First-principles data

When a (110)-oriented surface of TmHg [Pm-3m, no. 221] (5.2 Å thick) is calculated with optPBE-vdW (remark: doubtful: it includes the strain energy of another functional's geometry), the γ_surf is 0.8 J/m^2.
When a (010)-oriented surface of NbFeGe [Pnma, no. 62] (7.6 Å thick) is calculated with PBEsol, the γ_surf is 2.5 J/m^2.
When a (110)-oriented surface of BaPt2Sb2 [C2/m, no. 12] (4.8 Å thick) is calculated with HSE03 (remark: doubtful: it includes the strain energy of another functional's geometry), the γ_surf is 0.5 J/m^2.
We ran r2SCAN on a (001)-oriented surface of CrAl12 [Im-3, no. 204] (3.7 Å thick) and found that its γ_surf is 1.2 J/m^2.
We ran PBEsol on a (110)-oriented surface of MgTiIrGa [F-43m, no. 216] (6.6 Å thick) and found that its γ_surf is 1.8 J/m^2.
When a (100)-oriented surface of AuAl [P4/nmm, no. 129] (10.6 Å thick) is calculated with LDA (remark: doubtful: it includes the strain energy of another functional's geometry), the γ_surf is 1.3 J/m^2.
When the (100) surface of LaBiTe [Pnma] (16.0 Å film) is calculated with PET-OMAD-S (machine-learned potential), the γ_surf is 0.8 J/m^2.
We ran r2SCAN on a (001)-oriented surface of V4CuTe8 [F-43m, no. 216] (5.4 Å thick) and found that its γ_surf is 0.3 J/m^2.
When a (001)-oriented surface of pyroxene-type BiGaO3 (19.8 Å thick) is calculated with PET-OMat-S+D3(BJ) (machine-learned potential), the γ_surf is 1.4 J/m^2.
When a (010)-oriented surface of Pd2AsTe [P21/c, no. 14] (12.9 Å thick) is calculated with AM05 (remark: doubtful: it includes the strain energy of another functional's geometry), the γ_surf is 0.9 J/m^2.
We ran LDA on a (010)-oriented surface of ordered PbS0.25Se0.75 [C2/m, no. 12] (4.3 Å thick) and found that its γ_surf is 0.3 J/m^2.
We ran HSE06 on a (110)-oriented surface of Zr2Ti2CrN5 [I4mm, no. 107] (8.7 Å thick) (remark: not the ground state; doubtful: it includes the strain energy of another functional's geometry) and found that its γ_surf is 1.0 J/m^2.
We ran vdW-DF3-opt1 on a (11-20)-oriented surface of MoN2 (molybdenum dinitride) [P-6m2, no. 187] (8.7 Å thick) (remark: doubtful: it includes the strain energy of another functional's geometry) and found that its γ_surf is 3.5 J/m^2.
We ran PBEsol on a (11-20)-oriented surface of CoAuAgSn2 [P3m1, no. 156] (6.5 Å thick) (remark: doubtful: the cells may differ in a second way, such as a distortion that only some of them made, so their differences needn't come from the stated change) and found that its γ_surf is 0.8 J/m^2.
We ran PBEsol on a (100)-oriented surface of Ba2CdB2O6 [C2/m, no. 12] (12.7 Å thick) and found that its γ_surf is 0.7 J/m^2.
When a (101)-oriented surface of Sc3Rh2Al [P4/mmm, no. 123] (12.3 Å thick) is calculated with HISS+SOC (remark: doubtful: it includes the strain energy of another functional's geometry), the γ_surf is 2.0 J/m^2.
When a (110)-oriented surface of TaPt [P4/mmm, no. 123] (17.8 Å thick) is calculated with BEEF-vdW (remark: doubtful: it includes the strain energy of another functional's geometry), the γ_surf is 2.6 J/m^2.
When a (110)-oriented surface of AgTeSe4 [P2/c, no. 13] (7.9 Å thick) is calculated with optPBE-vdW (remark: doubtful: it includes the strain energy of another functional's geometry), the γ_surf is 0.2 J/m^2.
We ran PBEsol on the (010) surface of LaBiO3 [P21/c] (12.7 Å film) (remark: doubtful: the cells may differ in a second way, such as a distortion that only some of them made, so their differences needn't come from the stated change) and found that its γ_surf is 0.5 J/m^2.
We ran HISS on a (110)-oriented surface of Ca3LaGe2 [Pmc21, no. 26] (12.7 Å thick) (remark: doubtful: it includes the strain energy of another functional's geometry) and found that its γ_surf is 0.9 J/m^2.
We ran r2SCAN on a (101)-oriented surface of Au2In [I4/mcm, no. 140] (9.1 Å thick) and found that its γ_surf is 0.8 J/m^2.
When a (101)-oriented surface of Mg3PtPd2 [P4/mmm, no. 123] (11.5 Å thick) is calculated with SevenNet-l3i5 (machine-learned potential), the γ_surf is 1.3 J/m^2.
We ran PET-MAD-S 1.6 (machine-learned potential) on a (11-20)-oriented surface of Mg2Au4AgAl [R-3m, no. 166] (11.4 Å thick) and found that its γ_surf is 0.9 J/m^2.
We ran optB88-vdW on a (100)-oriented surface of YIrPtSi2 [P4/nmm, no. 129] (4.1 Å thick) (remark: doubtful: it includes the strain energy of another functional's geometry) and found that its γ_surf is 1.8 J/m^2.
We ran PBEsol on a (11-20)-oriented surface of ordered LaTe0.75S0.25 [R-3m, no. 166] (8.7 Å thick) and found that its γ_surf is 0.9 J/m^2.
We ran HSE06 on a (111)-oriented surface of Rb2RuI6 [Fm-3m, no. 225] (6.4 Å thick) (remark: doubtful: it includes the strain energy of another functional's geometry) and found that its γ_surf is 0.0 J/m^2.
When the (100) surface of Ta2PtPd4 [C2/m] (8.9 Å film) is calculated with LDA (remark: doubtful: it includes the strain energy of another functional's geometry), the γ_surf is 2.7 J/m^2.
When a (101)-oriented surface of MgSc4Ag5 [P4/mmm, no. 123] (9.8 Å thick) is calculated with HSE06 (remark: doubtful: it includes the strain energy of another functional's geometry), the γ_surf is 1.4 J/m^2.
When a (010)-oriented surface of TiSiC2 [Pmc21, no. 26] (11.9 Å thick) is calculated with WC (remark: doubtful: it includes the strain energy of another functional's geometry), the γ_surf is 2.2 J/m^2.
We ran HSE06 on a (100)-oriented surface of RhCo2 [P4/nmm, no. 129] (6.5 Å thick) (remark: doubtful: it includes the strain energy of another functional's geometry) and found that its γ_surf is 2.1 J/m^2.
When a (100)-oriented surface of Ti3MoN2 [C2/m, no. 12] (12.7 Å thick) is calculated with r2SCAN, the γ_surf is 1.8 J/m^2.
When a (110)-oriented surface of Mg4ScZn5 [P4/mmm, no. 123] (9.2 Å thick) is calculated with r2SCAN (remark: doubtful: the cells may differ in a second way, such as a distortion that only some of them made, so their differences needn't come from the stated change), the γ_surf is 0.9 J/m^2.